Calculated properties

formula	symmetry	case	theory	remark	surface energy [J/m2]
Heusler HfNi2Al	Fm-3m, cubic	(110) slab, film thickness 10.6 Å	HSE12s+SOC	doubtful: it includes the strain energy of another functional's geometry	1.84
HgSe	Pmmn	(100) surface, 10.8 Å film	r2SCAN	doubtful: it includes the strain energy of another functional's geometry	0.18
CoAuIn3	P3m1, trigonal	(11-20) slab, film thickness 9.0 Å	r2SCAN	-	0.87
Sc4RuZnGa2	R-3m, rhombohedral	(10-10) slab, film thickness 5.3 Å	r2SCAN+SOC	doubtful: it includes the strain energy of another functional's geometry	1.62